DFT results

Task: estimate the PET-OMat-S (machine-learned potential) result for Sc4P3N (space group No. 221).
Answer: bulk modulus 111 GPa

Task: estimate the PET-MAD-S 1.6 (machine-learned potential) result for Mg3Cu3Ge (space group No. 166).
Answer: bulk modulus 72 GPa

Task: estimate the BEEF-vdW result for Ag2ThBr6 (space group P-31m).
Answer: bulk modulus 12 GPa

Q: What does PET-OMAD-S (machine-learned potential) give for ordered ZnS0.6Te0.4 (space group No. 160)?
A: The bulk modulus is 61 GPa.

Task: estimate the MACE-MPA-0 (machine-learned potential) result for In4Sn3Pb (space group No. 21).
Answer: bulk modulus 37 GPa

Task: estimate the HSE12 result for Cs2SrMgBi2 (space group No. 115).
Answer: bulk modulus 16 GPa

Q: What does PBEsol give for ordered V2Ga0.5Al0.5N (space group No. 187)?
A: The bulk modulus is 188 GPa.

Task: estimate the PBEsol result for ordered Zn0.25Cd0.75S0.25Te0.75 (space group No. 8).
Answer: bulk modulus 48 GPa